First-principles data

r2SCAN+rVV10 run on single Cs atom on freestanding 1T-ZrS₂ monolayer with one S vacancy in the top S layer, binding site reached from above the sheet (remark: the spin state depends on the k-mesh) finished: Hirshfeld moment of Cs = 0.01 μB, net spin moment = 1 μB